First-principles data

Q: What does DFT-r2SCAN give for a slab model of the (010) surface of TiSi (slab thickness of about 8 Å)?
A: The density of states within about 0.2 eV of the Fermi level is 0.737 states/eV per atom.

Task: estimate the SevenNet-0 (machine-learned potential) result for a neutral Sb-on-Ga antisite in GaAlSb2 (R3m) (28-atom cell, from the pure elements).
Answer: formation energy 0.90 eV

Q: What does LAK give for monoclinic Ta3SbN4O4 (Cm)?
A: The hole mass (harmonic mean over directions) is 1.209 m_e.

Task: estimate the DFT-PBEsol result for the (010) surface of Pd2SiGe (Pmc21) (6.2 Å film).
Answer: surface energy 1.76 J/m2

Q: What does MACE-MPA-0 (machine-learned potential) give for a nanosheet of tetragonal CuSnO2 (P4mm) (1L) (remark: doubtful: it includes the strain energy of another functional's geometry)?
A: The formation energy is -0.96 eV/atom.

Q: What does DFT-PBEsol give for the monoclinic ordered Hf0.5Zr0.5O2 (010) surface (P2_1/m) (d_slab = 3.6 Å)?
A: The ionization potential is 6.28 eV.

Task: estimate the SCAN result for TiNbVTaO8 (Pm) (remark: doubtful: it includes the strain energy of another functional's geometry).
Answer: formation energy -3.05 eV/atom

Task: estimate the r2SCAN+rVV10 result for the rhombohedral GeSb2Se2Te2 (10-11) surface (R-3m) (d_slab = 3.5 Å).
Answer: work function 4.89 eV

Q: What does DFT-HSE06 give for the zincblende BP (110) surface (F-43m) (d_slab = 14.4 Å)?
A: The ionization potential is 5.96 eV.

Q: What does DFT-PBEsol give for a Ni-for-Pt substitution in trigonal Pt2Al3 (P-3m1) (substituted fraction x = 1/12)?
A: The lattice constant a is 4.186 Å, the lattice constant c is 5.169 Å, the mean distance from the doped site to its 11 nearest neighbours is 2.631 Å and the change in volume per atom is -1.103 %.

Q: What does r2SCAN+D3(BJ) give for a nanosheet of monoclinic ordered HfS0.5Se1.5 (Pm) (1L)?
A: The electron affinity is 5.01 eV.

Task: estimate the HSE06@PBE result for a nanosheet of ordered Sb2Se2.5S0.5.
Answer: ionization potential 5.51 eV